compound & space group & case & method & remark & result \\
\hline
low quartz (silica) & - & F-Mg pair ($\mathrm{F_{i}}$–$\mathrm{Mg_{Si}}$), charge -2, spin 1/2, about C1 symmetry, nucleus: Mg with 4 O at 1.89 to 2.19 Å and 1 F at 2.09 Å, part of the defect, 2.19 Å from the atom with the most spin & r2SCAN on HSE06 geometries & - & quadrupole coupling eQVzz/h of ²⁵Mg 12.9 MHz; net spin on the atom (in its Voronoi cell) 0.001 electrons \\
MgO & Fm-3m & interstitial H next to interstitial H, charge -1, spin 1/2, about D2h symmetry, nucleus: Mg with 1 H at 2.04 Å and 6 O at 2.04 to 2.19 Å, 2.04 Å from the atom with the most spin, mean of 4 alike & HSE06 & this charge is never the stable one & quadrupole coupling eQVzz/h of ²⁵Mg -4.35 MHz; field-gradient asymmetry η 0.51; net spin on the atom (in its Voronoi cell) 0.011 electrons; net s spin on the atom (in its PAW sphere) 0.001 electrons; net p spin on the atom (in its PAW sphere) 0.003 electrons; net d spin on the atom (in its PAW sphere) 0.003 electrons \\